DFT results

According to HSE, interstitial F in amorphous Ga-Zn-O with an Ga/Zn atomic ratio of 1/2 (remark: a learned potential made the glass; not checked against measurements; a lower hop is often missed; one hop doesn't show how mobile it is) has a std. dev. over sites of the minimum single-hop F migration energy, charge state -1 of 0.37 eV.